WNi2Co [Ama2]; DFT (PBEsol); atomic volume 11.4 Å^3/atom
CoPt2Ni3 [Cm]; MACE-MPA-0 (machine-learned potential); atomic volume 12.8 Å^3/atom